Computed values

At the Eliashberg theory (on r²SCAN's linear response, with PBEsol's spin-orbit correction) level, Ta2Nb2C3 (space group C2/m) shows a Sommerfeld coefficient γ in r2SCAN, with any correction for spin-orbit coupling of 8.38 mJ/(mol K²), a superconducting temperature by anisotropic Eliashberg theory in r2SCAN, with any correction for spin-orbit coupling of 0.9 K, an electron-phonon coupling λ of 0.43, a superconducting temperature by isotropic Eliashberg theory of 0.8 K, a London penetration depth without defects in r2SCAN, with any correction for spin-orbit coupling of 56 nm and a coherence length without defects of 623 nm.